DFT results

- AgAu2TeSe3I (Cm): r2SCAN mass density 7.047 g/cc, mean NN distance 2.555 Å, unit-cell edge length a 9.935 Å, lattice constant b 8.450 Å, cell parameter along the c axis 5.637 Å, angle β between the conventional lattice vectors a and c 98.48 deg
- KPbIrH6 (F-43m): HSE06 mass density 6.439 g/cc, mean NN distance 1.910 Å, unit-cell edge length a 7.712 Å, ⟨d⟩ from the K site to its 12 NNs 2.738 Å
- antifluorite Li2O, +2.4% biaxial strain in the (110) plane: r2SCAN mass density 1.998 g/cc, mean NN distance 1.983 Å, shortest Li–neighbor distance in the first coordination shell 1.983 Å, maximum first-shell bond length around lithium 2.028 Å, strain perpendicular to the (110) plane -0.957 % [measured: unstrained Li2O (CaF2 type, Fm-3m): density = 2.013 g/cm³]
- Zr-Mo-Co compound ZrMoCo4 (F-43m): r2SCAN mass density 9.334 g/cc, mean NN distance 2.504 Å, unit-cell edge length a 6.701 Å, ⟨d⟩ from the Zr site to its 16 NNs 2.809 Å
- Rb2SnH6 (rubidium tin hydride) (Fm-3m): r2SCAN mass density 3.145 g/cc, mean NN distance 2.129 Å, unit-cell edge length a 8.548 Å, ⟨d⟩ from the Rb site to its 12 NNs 3.034 Å
- In2O3 (indium oxide) (C2/m): r2SCAN mass density 6.987 g/cc, mean NN distance 2.087 Å, unit-cell edge length a 12.12 Å, lattice constant b 3.306 Å, cell parameter along the c axis 6.863 Å, angle β between the conventional lattice vectors a and c 106.3 deg [measured: In2O3 (cubic, Ia-3): density = 7.18 g/cm³ (298 K)]
- Li2Ga2SeS3 (C2): r2SCAN mass density 3.283 g/cc, mean NN distance 2.335 Å, unit-cell edge length a 11.80 Å, lattice constant b 5.618 Å, cell parameter along the c axis 5.685 Å, angle β between the conventional lattice vectors a and c 118.1 deg
- HfTa2V3N6 (hafnium tantalum vanadium nitride) (P-6m2): r2SCAN (remark: doubtful: two programs disagree under PBEsol) mass density 11.02 g/cc
- SbLaO3 (R3m): PBEsol mass density 5.016 g/cc, mean NN distance 2.048 Å, unit-cell edge length a 6.546 Å, cell parameter along the c axis 8.261 Å, ⟨d⟩ from the La site to its 6 NNs 2.432 Å
- Mg-Y-Cu-Ni compound Mg3Y6CuNi2 (Cmmm): r2SCAN mass density 4.566 g/cc, mean NN distance 3.040 Å, unit-cell edge length a 4.880 Å, lattice constant b 14.60 Å, cell parameter along the c axis 8.035 Å, average distance between Cu and its 8 nearest neighbours 2.950 Å
- Ca3NF3 (P21/m): HSE06 mass density 2.956 g/cc, mean NN distance 2.335 Å, unit-cell edge length a 6.637 Å, lattice constant b 3.548 Å, cell parameter along the c axis 9.304 Å, angle β between the conventional lattice vectors a and c 101.3 deg
- TaB2 (tantalum boride) (Pmmn): r2SCAN mass density 10.72 g/cc, mean NN distance 1.988 Å, unit-cell edge length a 3.002 Å, lattice constant b 4.821 Å, cell parameter along the c axis 4.336 Å, ⟨d⟩ from the Ta site to its 8 NNs 2.386 Å [measured: TaB2 (hexagonal, P6/mmm): density = 12.54 g/cm³ (theoretical density)]
- ZrRuCl6 (zirconium ruthenium chloride) (P31m): r2SCAN+rVV10 mass density 3.431 g/cc, mean NN distance 2.413 Å, unit-cell edge length a 6.208 Å, cell parameter along the c axis 5.874 Å, ⟨d⟩ from the Cl site to its 2 NNs 2.445 Å
- Sr2NF (R-3m): r2SCAN mass density 4.574 g/cc, mean NN distance 2.621 Å, unit-cell edge length a 3.776 Å, cell parameter along the c axis 18.36 Å, ⟨d⟩ from the Sr site to its 6 NNs 2.667 Å
- ScGe2NbO8 (I-4m2): r2SCAN mass density 5.079 g/cc, mean NN distance 1.796 Å, unit-cell edge length a 6.576 Å, cell parameter along the c axis 6.217 Å, ⟨d⟩ from the Sc site to its 8 NNs 2.215 Å
- Ba3GeSe5 (I4/mcm): r2SCAN mass density 5.223 g/cc, mean NN distance 2.780 Å, unit-cell edge length a 8.784 Å, cell parameter along the c axis 14.50 Å, ⟨d⟩ from the Ge site to its 4 NNs 2.332 Å
- SrBiAsO6 (P312): r2SCAN mass density 6.060 g/cc, mean NN distance 1.957 Å, unit-cell edge length a 5.243 Å, cell parameter along the c axis 5.381 Å, average distance between Bi and its 6 nearest neighbours 2.101 Å, average distance between As and its 6 nearest neighbours 1.852 Å
- TiN (P63/mmc): r2SCAN mass density 5.234 g/cc, mean NN distance 2.143 Å, unit-cell edge length a 2.970 Å, cell parameter along the c axis 5.138 Å, ⟨d⟩ from the Ti site to its 6 NNs 2.143 Å [measured: TiN (Fm-3m): density = 5.39 g/cm³]
- CaS2 (Cmcm): r2SCAN mass density 2.349 g/cc, mean NN distance 2.385 Å, unit-cell edge length a 5.242 Å, lattice constant b 10.37 Å, cell parameter along the c axis 5.419 Å, mean first-shell distance ⟨R⟩ for the S site 2.125 Å
- B3AlAsSb3 (R3m): r2SCAN mass density 5.332 g/cc, mean NN distance 2.296 Å, unit-cell edge length a 3.766 Å, cell parameter along the c axis 38.01 Å, ⟨d⟩ from the As site to its 4 NNs 2.310 Å
- MgMnNi2C (P4/mmm): PBEsol (remark: not the ground state) mass density 6.354 g/cc, mean NN distance 2.047 Å, unit-cell edge length a 3.815 Å, cell parameter along the c axis 3.746 Å, ⟨d⟩ from the Mn site to its 2 NNs 1.873 Å
- P4Se3O4 (Amm2): r2SCAN mass density 3.158 g/cc, mean NN distance 1.778 Å, unit-cell edge length a 9.685 Å, lattice constant b 3.280 Å, cell parameter along the c axis 14.06 Å, ⟨d⟩ from the P site to its 4 NNs 2.268 Å
- Ga3Bi3TeSe5 (Cm): r2SCAN mass density 6.889 g/cc, mean NN distance 2.858 Å, unit-cell edge length a 7.377 Å, lattice constant b 12.78 Å, cell parameter along the c axis 7.388 Å, angle β between the conventional lattice vectors a and c 109.9 deg
- Ni-Cu-Sn compound Ni2CuSn (I4/mmm): r2SCAN mass density 9.616 g/cc, mean NN distance 2.591 Å, unit-cell edge length a 3.882 Å, ⟨d⟩ from the Sn site to its 12 NNs 2.642 Å
- ScSeO3Cl (P21/m): r2SCAN mass density 3.295 g/cc, mean NN distance 1.903 Å, unit-cell edge length a 5.073 Å, lattice constant b 6.612 Å, cell parameter along the c axis 6.265 Å, angle β between the conventional lattice vectors a and c 95.97 deg
- Cs5HBr3F (Cm): r2SCAN mass density 3.747 g/cc, mean NN distance 3.256 Å, unit-cell edge length a 16.30 Å, lattice constant b 4.775 Å, cell parameter along the c axis 12.01 Å, angle β between the conventional lattice vectors a and c 118.7 deg
- ScSi2 (scandium silicide) (Cmcm): r2SCAN mass density 3.328 g/cc, mean NN distance 2.571 Å, unit-cell edge length a 3.744 Å, lattice constant b 14.70 Å, cell parameter along the c axis 3.668 Å, ⟨d⟩ from the Sc site to its 10 NNs 2.818 Å
- Ga5N3Sb2 (R3m): r2SCAN mass density 6.184 g/cc, mean NN distance 2.203 Å, unit-cell edge length a 3.166 Å, cell parameter along the c axis 58.84 Å, ⟨d⟩ from the Sb site to its 4 NNs 3.067 Å
- Nb-Sn compound NbSn2 (I4/mcm): r2SCAN mass density 8.139 g/cc, mean NN distance 2.903 Å, unit-cell edge length a 6.956 Å, cell parameter along the c axis 5.572 Å, ⟨d⟩ from the Nb site to its 10 NNs 2.926 Å [measured: NbSn2 (Fddd): density = 8.08 g/cm³]
- Mn-Rh-Pt-Zn compound MnRhPtZn (F-43m): r2SCAN mass density 12.40 g/cc, mean NN distance 2.630 Å, unit-cell edge length a 6.074 Å, ⟨d⟩ from the Zn site to its 8 NNs 2.630 Å
- Sb3AlN3P (P3m1): r2SCAN mass density 4.641 g/cc, mean NN distance 2.164 Å, unit-cell edge length a 3.323 Å, cell parameter along the c axis 17.41 Å, mean first-shell distance ⟨R⟩ for the Sb site 2.442 Å
- KScGeBr3Cl3 (P1): r2SCAN mass density 2.925 g/cc, mean NN distance 2.631 Å, unit-cell edge length a 6.894 Å, lattice constant b 6.896 Å, ⟨d⟩ from the K site to its 6 NNs 3.226 Å